Simulation summary

HSE12s gives Li$_{Ag}$ in Sc-Ag-Cu-Ga compound Sc$_4$AgCu$_2$Ga (No. 166) (sublattice concentration 1/4) a D(E) averaged from about 0.4 eV below to about 0.4 eV above E$_F$ of 0.595 states/eV per atom. PBEsol gives Co substituting for Fe in Mn2Fe2PtNi11 (P2/m) (1 in 4) a cell parameter a of 5.009 angstrom, a lattice constant b of 3.530 angstrom, a c-axis length of 10.01 angstrom, a mean dopant-site bond length (CN = 12) of 2.498 angstrom and a volumetric strain based on volume per atom of -0.157 %. HSE06 gives Y$_{Mo}$ in molybdenum phosphide (No. 156) (sublattice concentration 1/18) a D(E) averaged from about 0.4 eV below to about 0.4 eV above E$_F$ of 0.334 states/eV per atom. PBEsol gives a (11$\bar{2}$0)-oriented ordered Mg$_{0.2}$Cd$_{0.2}$Hg$_{0.6}$S surface (No. 160) (6.2 Å thick film) a conduction band minimum below the vacuum level of 4.35 eV.